Task: estimate the DD-PBE0 on HSE06 geometries result for the sulfur–sulfur complex (SC–SC) in 4H-SiC (4H polytype, charge +1, spin 1/2, on the hexagonal site of C and the quasi-cubic site of C, about Cs symmetry).
Answer: net spin magnetization summed over all C sites 0.29 electrons, net spin magnetization summed over all S sites 0.02 electrons and net spin magnetization summed over all Si sites 0.69 electrons